Compound, Space group, Case, Functional, Result
BaIPb, -, 2D sheet, GGA-PBEsol, electron affinity 4.50 eV
Nb5WPtAl, Pmm2, -, GGA-PBEsol, enthalpy of formation -0.27 eV atom⁻¹
Au2K2Te4Th, "C2/m, no. 12", -, PET-OMat-S (machine-learned potential), lowest zone-center optical phonon frequency (negative if imaginary) 17.87 cm^-1
Hf2TaMoSi2, Pmc21, "V substituting for Ta, 1 in 4", PET-MAD-S 1.6 (machine-learned potential), substitution energy E_sub -0.03 eV